Computed values

Q: What does DFT (r2SCAN) give for marcasite LiO$_2$?
A: The ΔH$_f$ is -1.0 eV per atom.

Q: What does r2SCAN+U give for SnTl$_2$F$_6$ [Fm-3m, no. 225]?
A: The crystal density is 6.51 g/cm3.

Task: estimate the DFT (r2SCAN) result for Ta$_4$AgLi$_2$NaO$_{12}$ [Immm, no. 71].
Answer: crystal density 7.73 g/cm3 and E$_{coh}$ 6.37 eV per atom

Q: What does r2SCAN+U give for NiB$_2$O$_4$ [C2, no. 5]?
A: The bulk modulus K is 196 GPa.